Computed values

crystal & space group & case & theory & remark & Fermi-contact hyperfine coupling a for silicon-29 [MHz] & A_dip(²⁹Si) (A∥ = A_iso + 2A_dip) [MHz] \\
\hline
diamond cubic Si & Fd-3m & interstitial Re, charge 0, spin 1/2, about D2 symmetry, nucleus: Si with 4 Si at 2.35 to 2.36 Å, 4.5 Å from the atom with the most spin, mean of 4 alike, the lower in axial coupling's size of 2 such & PBEsol on HSE06 geometries & not a gapped ground state in this method; the isotropic part lacks core polarization & -8.86 & -0.29 \\
β-SiC & - & Pt replacing Si, 3C polytype, charge +1, spin 1/2, about C1 symmetry, nucleus: Si with 4 C at 1.88 to 1.90 Å, 3.15 Å from the atom with the most spin & PBEsol on HSE06 geometries & the isotropic part lacks core polarization & -12.0 & -1.20 \\
alpha-quartz SiO2 & P3221, no. 154 & B–Hf defect pair (B_Si–Hf_Si), charge 0, spin 1/2, about C1 symmetry, nucleus: Si with 4 O at 1.60 to 1.61 Å, 4.26 Å from the atom with the most spin & r²SCAN on HSE06 geometries & the isotropic part lacks core polarization & -1.64 & -0.26 \\
HfSiO4 & I41/amd, no. 141 & La–P defect pair (La_Hf–P_Si), charge -1, spin 1/2, about C1 symmetry, nucleus: Si with 4 O at 1.62 to 1.63 Å, 3.29 Å from the atom with the most spin & DD-PBE0 on HSE06 geometries & this charge is never the stable one; the isotropic part lacks core polarization & 2.44 & -0.66 \\